At the r2SCAN+rVV10 level, a shorted capacitor of polar (Pca21) ZrO2 (111) between Ru(0001) electrodes (6 cation planes thick, hcp Ru strained to fit the film, abrupt single-domain model, polarization counted from cubic fluorite, with 1/2 N added for each outermost cation at its top interface, polarized toward the top interface, at the interface that the polarization points away from) (remark: not checked against measurements) shows an areal density of contacts between oxygen in the film and ruthenium in the electrode of 10.9 per nm², a shortest contact distance between film O and electrode Ru atoms of 1.98 Å, a mean contact distance between the film's oxygen and the electrode's ruthenium atoms of 2.17 Å, an areal density of contacts between zirconium in the film and ruthenium in the electrode of 32.8 per nm², a shortest contact distance between film Zr and electrode Ru atoms of 2.97 Å and a mean contact distance between the film's zirconium and the electrode's ruthenium atoms of 3.45 Å.
According to TASK, H-decorated P_Ge near the (001) Ge–GeO2 interface (3.6 Å from interface 1 on the Ge side) (remark: one site in one model; shallow levels aren't counted) has a most stable charge state over the full Ge bandgap of 0.00 e.